First-principles data

Calculations on TiCl₄(ads) → TiCl₃(ads) + Cl(ads) on TiSi₂(111) (C54 phase, Si termination, H precoverage 17.6 nm⁻²) (in-plane cell area 1.36 nm²) with harmonic transition-state theory on optB88-vdW//rev-vdW-DF2 (remark: the same calculation in rev-vdW-DF2 missed its lab check on clean surfaces' barriers; the surface itself rearranges; the layer has a lower arrangement that the search missed; the barrier may be too high, as the path starts above the reactants' lowest state; the search may have missed a lower arrangement of the layer; may include a further rebuilding of the surface; may be too fast, as any rise to the separated fragments isn't counted) yield a log10(kf/s⁻¹) at 200 °C of 3.7, a log10(kf/s⁻¹) at 300 °C of 5.2 and a log10(kf/s⁻¹) at 400 °C of 6.3.

With harmonic transition-state theory on rev-vdW-DF2, we obtain for the reaction AlH2(CH3)* → AlH(CH3)* + H* on Al/Cu-terminated θ-CuAl2(101) (remark: this method missed its lab check on barriers) a log10(kf/s⁻¹) at 200 °C of 11.3, a log10(kf/s⁻¹) at 300 °C of 11.6, a log10(kf/s⁻¹) at 400 °C of 11.8, a common logarithm of the rate constant of the back reaction in s⁻¹ per site, at 300 °C and unit coverages of 10.1 and a reactive sticking coefficient at 300 °C (log10) of 0.0.

Calculations on breakdown of CH₃OH* into CH₃* and OH* on an Ru(0001) surface carrying a preadsorbed O layer of 5.9 atoms per nm² (in-plane cell area 1.02 nm²) with harmonic transition-state theory on RPBE//rev-vdW-DF2 yield a log10(kf/s⁻¹) at 200 °C of -7.7, a log10(kf/s⁻¹) at 300 °C of -4.0, a log10(kf/s⁻¹) at 400 °C of -1.4, a common logarithm of the rate constant of the back reaction in s⁻¹ per site, at 300 °C and unit coverages of -1.9 and a log10 of the unblocked reaction probability per gas-surface encounter at 300 °C (no blocking by the layer) of -18.5.

With harmonic transition-state theory on RPBE//rev-vdW-DF2, we obtain for dissociation of adsorbed CH₃C(C)NC(CH₂)NC(CH₂)CH₂ into adsorbed CH₃C(C)NCCH₂ and CH₂C(CH₂)N on Al/Cu-terminated η2-CuAl(001) (axis setting b < c < a) a log10(kf/s⁻¹) at 200 °C of 3.8, a log10(kf/s⁻¹) at 300 °C of 5.6, a log10(kf/s⁻¹) at 400 °C of 6.9 and a common logarithm of the rate constant of the back reaction in s⁻¹ per site, at 300 °C and unit coverages of -0.8.

With harmonic transition-state theory on r²SCAN+rVV10//rev-vdW-DF2, we obtain for bond cleavage in HCOOH* to yield COOH* and H* on Mo(321) with an acetylacetonate adlayer of 1.8 ligands nm⁻² (1.67 nm² cell, acac: acetylacetonate) (remark: the same calculation in rev-vdW-DF2 missed its lab check on clean surfaces' barriers; the layer has a lower arrangement that the search missed) a log10(kf/s⁻¹) at 200 °C of 11.5, a log10(kf/s⁻¹) at 300 °C of 11.7, a log10(kf/s⁻¹) at 400 °C of 11.9 and a common logarithm of the rate constant of the back reaction in s⁻¹ per site, at 300 °C and unit coverages of 2.4.

With harmonic transition-state theory on optB88-vdW//rev-vdW-DF2, we obtain for the reaction PtCl2(CO)2* → PtCl2(CO)* + CO* on Si-terminated PtSi(011) (axes b < a < c) precovered with 2.5 H per nm² (in-plane cell area 1.58 nm²) (remark: the same calculation in rev-vdW-DF2 missed its lab check on clean surfaces' barriers; a pose with a barely broken bond is lower; an adsorbed state may be short-lived; it may split as it lands; a lower path, on which other bonds change too, may exist; may be too fast, as any rise to the separated fragments isn't counted) a log10(kf/s⁻¹) at 200 °C of 9.8, a log10(kf/s⁻¹) at 300 °C of 10.4 and a log10(kf/s⁻¹) at 400 °C of 10.9.

With harmonic transition-state theory on RPBE//rev-vdW-DF2, we obtain for the H-transfer step from adsorbed BH₂ to the Pt(111) surface, BH₂* → BH* + H* (remark: no saddle was found on the path) a log10(kf/s⁻¹) at 200 °C of 13.0, a log10(kf/s⁻¹) at 300 °C of 13.1, a log10(kf/s⁻¹) at 400 °C of 13.1 and a common logarithm of the rate constant of the back reaction in s⁻¹ per site, at 300 °C and unit coverages of 5.7.

Calculations on the reaction Ti(CH3)Cl3* → Ti(CH3)Cl2* + Cl* on Al-terminated γ-TiAl(110) precovered with 8.8 Cl per nm² (in-plane cell area 1.37 nm²) with harmonic transition-state theory on optB88-vdW//rev-vdW-DF2 (remark: the same calculation in rev-vdW-DF2 missed its lab check on clean surfaces' barriers; the surface itself rearranges; the layer rearranges into a lower form than its reference; an adsorbed state may be short-lived; counts from the reactant's rearranged layer; the top may be too high, as its layer is in a higher form than the reactant's; the search may have missed a lower arrangement of the layer; may include a further rebuilding of the surface; the layer is metastable; only an estimate, as no saddle converged; may be too fast, as any rise to the separated fragments isn't counted) yield a log10(kf/s⁻¹) at 200 °C of -22.3, a log10(kf/s⁻¹) at 300 °C of -16.7 and a log10(kf/s⁻¹) at 400 °C of -12.7.

With harmonic transition-state theory on r²SCAN+rVV10//rev-vdW-DF2, we obtain for the decomposition of chemisorbed or physisorbed CH₂C(CH)CH₂ to surface-bound CH₂C(C)CH₂ and H on Al/Ru-terminated RuAl(110) (remark: the same calculation in rev-vdW-DF2 missed its lab check on barriers; the slab's lower magnetic state isn't used) a log10(kf/s⁻¹) at 200 °C of 7.2, a log10(kf/s⁻¹) at 300 °C of 8.2, a log10(kf/s⁻¹) at 400 °C of 9.0 and a common logarithm of the rate constant of the back reaction in s⁻¹ per site, at 300 °C and unit coverages of 6.0.

Calculations on SiF₃I* → SiF₂I* + F* on the Si-terminated Mo₅Si₃(110) surface with harmonic transition-state theory on rev-vdW-DF2 (remark: this method missed its lab check on barriers; the saddle is mainly another motion than the bond's breaking) yield a log10(kf/s⁻¹) at 200 °C of 2.0, a log10(kf/s⁻¹) at 300 °C of 3.8, a log10(kf/s⁻¹) at 400 °C of 5.0, a common logarithm of the rate constant of the back reaction in s⁻¹ per site, at 300 °C and unit coverages of -1.3 and a reactive sticking coefficient at 300 °C (log10) of -9.4.

With harmonic transition-state theory on r²SCAN+rVV10//rev-vdW-DF2, we obtain for the reaction Ni(CH2CHCH2)(Cp)* → Ni(CH2CHCH)(Cp)* + H* on Ni-terminated δ-Ni2Si(100) (axes b < a < c) precovered with 2.9 N(CH3)2 per nm² (in-plane cell area 1.05 nm²) (remark: the same calculation in rev-vdW-DF2 missed its lab check on clean surfaces' barriers; the layer rearranges into a higher form than its reference, and a lower one may exist; an adsorbate's ring lies on the surface, and has nearly left its metal; the surface itself rearranges; may be too fast, as any rise to the separated fragments isn't counted) a log10(kf/s⁻¹) at 200 °C of 6.4, a log10(kf/s⁻¹) at 300 °C of 7.6 and a log10(kf/s⁻¹) at 400 °C of 8.4.

With harmonic transition-state theory on optB88-vdW//rev-vdW-DF2, we obtain for the reaction Al(CH3CH(CH2)CH3)3Cl* + Ni(tmeda)Cl* → Ni(CH3CH(CH2)CH3)(tmeda)Cl* + Al(CH3CH(CH2)CH3)2Cl* on Al-terminated NiAl(100) (tmeda: tetramethylethylenediamine) (remark: the same calculation in rev-vdW-DF2 missed its lab check on barriers; close to its periodic image, so may depend on the cell's size; only an estimate, as no saddle converged) a common logarithm of the rate constant of the forward reaction in s⁻¹ per site, at 200 °C and unit coverages of -16.2, a common logarithm of the rate constant of the forward reaction in s⁻¹ per site, at 300 °C and unit coverages of -11.2, a common logarithm of the rate constant of the forward reaction in s⁻¹ per site, at 400 °C and unit coverages of -7.6 and a common logarithm of the rate constant of the back reaction in s⁻¹ per site, at 300 °C and unit coverages of 6.6.

With harmonic transition-state theory on rev-vdW-DF2, we obtain for HfNCl* dissociation to HfCl* and N* on HfN(100) with mixed Hf/N termination (remark: this method missed its lab check on barriers) a log10(kf/s⁻¹) at 200 °C of -21.5, a log10(kf/s⁻¹) at 300 °C of -15.5, a log10(kf/s⁻¹) at 400 °C of -11.3 and a common logarithm of the rate constant of the back reaction in s⁻¹ per site, at 300 °C and unit coverages of 9.9.

Calculations on the reaction CH3C(O)2CHC(CH3)O* + O* → CH3C(O)2CHC(CH2)O* + OH* on Ir(100) with harmonic transition-state theory on r²SCAN+rVV10//rev-vdW-DF2 (remark: the same calculation in rev-vdW-DF2 missed its lab check on barriers) yield a common logarithm of the rate constant of the forward reaction in s⁻¹ per site, at 200 °C and unit coverages of 4.0, a common logarithm of the rate constant of the forward reaction in s⁻¹ per site, at 300 °C and unit coverages of 5.6, a common logarithm of the rate constant of the forward reaction in s⁻¹ per site, at 400 °C and unit coverages of 6.7 and a common logarithm of the rate constant of the back reaction in s⁻¹ per site, at 300 °C and unit coverages of -1.7.

With harmonic transition-state theory on optB88-vdW//rev-vdW-DF2, we obtain for the decomposition of SiH₂F₂* into SiH₂F* and F* over Ni/Si-terminated NiSi(010) (lattice constants ordered b < a < c) (remark: the same calculation in rev-vdW-DF2 missed its lab check on barriers) a log10(kf/s⁻¹) at 200 °C of 4.7, a log10(kf/s⁻¹) at 300 °C of 6.1, a log10(kf/s⁻¹) at 400 °C of 7.1 and a reactive sticking coefficient at 300 °C (log10) of -4.6.

Calculations on the loss of SiH from cyclo[C(CH₂CH₃)(SiH)CHCHCHCH](a) to give EtCp(a) + SiH(a) on CoSi₂ (Co/Si-terminated (110) surface) with harmonic transition-state theory on rev-vdW-DF2 (remark: this method missed its lab check on barriers) yield a log10(kf/s⁻¹) at 200 °C of 8.0, a log10(kf/s⁻¹) at 300 °C of 9.0, a log10(kf/s⁻¹) at 400 °C of 9.8 and a common logarithm of the rate constant of the back reaction in s⁻¹ per site, at 300 °C and unit coverages of 3.7.

Calculations on the splitting of surface-bound Ta(CH₃OH)(CH₃O)₄(NH) into surface-bound Ta(CH₃O)₄(NH) and CH₃OH on the nitrogen-terminated (101̄1) face of the epsilon phase of TaN with harmonic transition-state theory on RPBE//rev-vdW-DF2 (remark: an earlier saddle may be higher; no saddle was found on the path) yield a log10(kf/s⁻¹) at 200 °C of 11.0, a log10(kf/s⁻¹) at 300 °C of 11.4, a log10(kf/s⁻¹) at 400 °C of 11.7 and a common logarithm of the rate constant of the back reaction in s⁻¹ per site, at 300 °C and unit coverages of -1.1.

Calculations on the elementary step SiF₃CH₃* → CH₃* + SiF₃* over Mo/Si-terminated MoSi₂(110) (tetragonal phase) with harmonic transition-state theory on rev-vdW-DF2 (remark: this method missed its lab check on barriers; DFT didn't follow the whole path) yield a log10(kf/s⁻¹) at 200 °C of 2.2, a log10(kf/s⁻¹) at 300 °C of 3.7, a log10(kf/s⁻¹) at 400 °C of 4.8, a common logarithm of the rate constant of the back reaction in s⁻¹ per site, at 300 °C and unit coverages of 2.4 and a reactive sticking coefficient at 300 °C (log10) of -8.8.

With harmonic transition-state theory on rev-vdW-DF2, we obtain for the C₂H₅* + O* → C₂H₄* + OH* step on the (100) surface of Rh (remark: this method missed its lab check on barriers; a lower path, on which other bonds change too, may exist) a common logarithm of the rate constant of the forward reaction in s⁻¹ per site, at 200 °C and unit coverages of 5.8, a common logarithm of the rate constant of the forward reaction in s⁻¹ per site, at 300 °C and unit coverages of 6.9, a common logarithm of the rate constant of the forward reaction in s⁻¹ per site, at 400 °C and unit coverages of 7.7 and a common logarithm of the rate constant of the back reaction in s⁻¹ per site, at 300 °C and unit coverages of 3.6.

With harmonic transition-state theory on rev-vdW-DF2, we obtain for *Ni(CH₂CHCH₂)(CH₂CHCH) → *Ni(CH₂CHCH₂) + *CH₂CHCH on the Al-terminated (101̄1) facet of Ni₂Al₃ (remark: this method missed its lab check on barriers; the saddle has no imaginary mode on a rigid slab; the barrier may be far too high, as the path may not begin at the reactant's lowest pose) a log10(kf/s⁻¹) at 200 °C of 8.8, a log10(kf/s⁻¹) at 300 °C of 9.7, a log10(kf/s⁻¹) at 400 °C of 10.3 and a common logarithm of the rate constant of the back reaction in s⁻¹ per site, at 300 °C and unit coverages of 8.5.

Calculations on the surface reaction Si₃H₈_ad → SiH₃SiH₂SiH₂_ad + H_ad on Si-terminated NbSi₂(101̄2) in the presence of 6.5 coadsorbed Br per nm² (in-plane cell area 1.53 nm²) with harmonic transition-state theory on r²SCAN+rVV10//rev-vdW-DF2 (remark: the same calculation in rev-vdW-DF2 missed its lab check on clean surfaces' barriers; the surface itself rearranges; an adsorbed state may be short-lived; the layer rearranges into a higher form than its reference, and a lower one may exist; the barrier may be far too high, as the top wasn't joined to the reactant; getting through the layer probably has a higher barrier; no saddle, as the path falls straight to the products) yield a log10(kf/s⁻¹) at 200 °C of 6.6, a log10(kf/s⁻¹) at 300 °C of 7.4, a log10(kf/s⁻¹) at 400 °C of 7.9 and a common logarithm of the rate constant of the back reaction in s⁻¹ per site, at 300 °C and unit coverages of 7.0.

Calculations on the reaction Rh(acac)3* → Rh(acac)2* + acac* on Al/Rh-terminated RhAl(110) (acac: acetylacetonate) with harmonic transition-state theory on RPBE//rev-vdW-DF2 (remark: the barrier may be far too high, as the path may not begin at the reactant's lowest pose; DFT didn't follow the whole path; the reactant is unbound in this method, so this means little) yield a log10(kf/s⁻¹) at 200 °C of 8.6, a log10(kf/s⁻¹) at 300 °C of 9.7 and a log10(kf/s⁻¹) at 400 °C of 10.4.

Calculations on the elementary step TiCl₂* + H* → TiCl* + HCl* on Si/Ti-terminated Ti₅Si₃(0001) with harmonic transition-state theory on r²SCAN+rVV10//rev-vdW-DF2 (remark: the same calculation in rev-vdW-DF2 missed its lab check on barriers; run without spin, with rev-vdW-DF2's change with spin added; the program warned about an electronic state; the path's real top is probably higher; probably too high; only an estimate, as no saddle converged) yield a common logarithm of the rate constant of the forward reaction in s⁻¹ per site, at 200 °C and unit coverages of -26.4, a common logarithm of the rate constant of the forward reaction in s⁻¹ per site, at 300 °C and unit coverages of -19.1, a common logarithm of the rate constant of the forward reaction in s⁻¹ per site, at 400 °C and unit coverages of -13.9 and a common logarithm of the rate constant of the back reaction in s⁻¹ per site, at 300 °C and unit coverages of 9.4.

With harmonic transition-state theory on r²SCAN+rVV10//rev-vdW-DF2, we obtain for the reaction NH* + O* → OH* + N* on Al-terminated D023-ZrAl3(110) (remark: the same calculation in rev-vdW-DF2 missed its lab check on barriers) a common logarithm of the rate constant of the forward reaction in s⁻¹ per site, at 200 °C and unit coverages of -1.7, a common logarithm of the rate constant of the forward reaction in s⁻¹ per site, at 300 °C and unit coverages of 0.8, a common logarithm of the rate constant of the forward reaction in s⁻¹ per site, at 400 °C and unit coverages of 2.6 and a common logarithm of the rate constant of the back reaction in s⁻¹ per site, at 300 °C and unit coverages of 6.2.